First-principles data

Compound	Symmetry	Functional	Result
Ga3AlN4	P-43m	r²SCAN	largest longitudinal e 0.46 C/m²; largest longitudinal d 1.4 pC/N; largest shear d 2.3 pC/N; size of hydrostatic d 0.0 pC/N; largest longitudinal g 16.2 mV m/N; largest thickness coupling k2 0.6 %
half-Heusler FeTiTe	-	r²SCAN	largest longitudinal e 2.09 C/m²; largest longitudinal d 15.0 pC/N; largest shear d 26.0 pC/N; size of hydrostatic d 0.0 pC/N; largest longitudinal g 41.7 mV m/N; largest thickness coupling k2 5.3 %
MgCr2Ge4O12	C2	r2SCAN+U and HSE06	largest longitudinal e 0.42 C/m²; largest longitudinal d 6.8 pC/N; largest shear d 19.5 pC/N; size of hydrostatic d 2.6 pC/N; largest longitudinal g 80.4 mV m/N; largest thickness coupling k2 1.2 %
VOF2	P1	r2SCAN+U and HSE06	largest longitudinal e 0.84 C/m²; largest longitudinal d 6.9 pC/N; largest shear d 9.9 pC/N; size of hydrostatic d 8.3 pC/N; largest longitudinal g 83.3 mV m/N; largest thickness coupling k2 5.4 %
MgTiNi2Sb2	I-42d	r²SCAN	largest longitudinal e 0.18 C/m²; largest longitudinal d 1.2 pC/N; largest shear d 2.2 pC/N; size of hydrostatic d 0.0 pC/N; largest longitudinal g 5.4 mV m/N; largest thickness coupling k2 0.1 %
half-Heusler ScNiBi	F-43m	r²SCAN	largest longitudinal e 0.14 C/m²; largest longitudinal d 1.2 pC/N; largest shear d 2.1 pC/N; size of hydrostatic d 0.0 pC/N; largest longitudinal g 5.7 mV m/N; largest thickness coupling k2 0.1 %
alpha-BiB3O6	C2	r²SCAN	largest longitudinal e 1.12 C/m²; largest longitudinal d 39.3 pC/N; largest shear d 48.2 pC/N; size of hydrostatic d 25.8 pC/N; largest longitudinal g 560 mV m/N; largest thickness coupling k2 21.6 %
MgHg2S3	Imm2	r2SCAN+rVV10 and r2SCAN	largest longitudinal e 0.66 C/m²; largest longitudinal d 14.5 pC/N; largest shear d 25.6 pC/N; size of hydrostatic d 0.3 pC/N; largest longitudinal g 107 mV m/N; largest thickness coupling k2 3.6 %
HgCdTe2	Pmn2_1	r2SCAN+rVV10 and r2SCAN	largest longitudinal e 0.09 C/m²; largest longitudinal d 3.0 pC/N; largest shear d 6.5 pC/N; size of hydrostatic d 1.3 pC/N; largest longitudinal g 22.0 mV m/N; largest thickness coupling k2 0.1 %
La2CuAlS5	Cmc2_1	r²SCAN	largest longitudinal e 0.63 C/m²; largest longitudinal d 9.6 pC/N; largest shear d 11.8 pC/N; size of hydrostatic d 0.1 pC/N; largest longitudinal g 47.2 mV m/N; largest thickness coupling k2 1.7 %
Na2Ca3Ta2O9	R32	r²SCAN	largest longitudinal e 0.28 C/m²; largest longitudinal d 2.9 pC/N; largest shear d 6.6 pC/N; size of hydrostatic d 0.0 pC/N; largest longitudinal g 27.7 mV m/N; largest thickness coupling k2 0.7 %
Co3MnS4	P-43m	r2SCAN+U and HSE06	largest longitudinal e 0.27 C/m²; largest longitudinal d 5.9 pC/N; largest shear d 10.3 pC/N; size of hydrostatic d 0.0 pC/N; largest longitudinal g 83.7 mV m/N; largest thickness coupling k2 1.5 %
GaMoSbO6	P4_2nm	r2SCAN and HSE06	largest longitudinal e 0.03 C/m²; largest longitudinal d 0.1 pC/N; largest shear d 0.3 pC/N; size of hydrostatic d 0.1 pC/N; largest longitudinal g 1.0 mV m/N; largest thickness coupling k2 0.0 %
BaAg2SnTe3S	P1	r2SCAN+rVV10 and r2SCAN	largest longitudinal e 0.40 C/m²; size of hydrostatic d 7.0 pC/N; largest longitudinal g 414 mV m/N; largest thickness coupling k2 2.9 %; largest clamped film e31f 1.02 C/m²; largest harvesting figure 6.0 GPa
Mg2SnO4	P4_122	r²SCAN	largest longitudinal e 0.00 C/m²; largest longitudinal d 0.0 pC/N; largest shear d 0.1 pC/N; size of hydrostatic d 0.0 pC/N; largest longitudinal g 0.0 mV m/N; largest thickness coupling k2 0.0 %
KH4C2PO6	P2_1	r²SCAN	largest longitudinal e 0.60 C/m²; largest longitudinal d 13.8 pC/N; largest shear d 15.5 pC/N; size of hydrostatic d 8.0 pC/N; largest longitudinal g 231 mV m/N; largest thickness coupling k2 12.2 %